DFT results

According to r2SCAN with HSE06 band edges, the point defect Sb_{Sn} in Tb3CuSnS7 (P6_3, no. 173) has a 0–0 transition energy for electron capture starting from charge state +1 of 1.29 eV, a Franck-Condon shift dFC for capture of an electron by a center of charge +1 of 0.57 eV, an average phonon energy ⟨ħω⟩ for electron trapping at a defect of charge +1 of 36 meV, a Huang–Rhys factor S (lower bound, electron capture, q = +1) of 15.7, a classical electron capture barrier for charge state +1 of 0.23 eV and a photoluminescence peak energy for radiative recombination of a conduction-band electron with the defect in charge state +1 of 0.72 eV.